Computed values

iron pyrite (ferrous disulfide); PBE; calculated smallest direct gap: 0.372 eV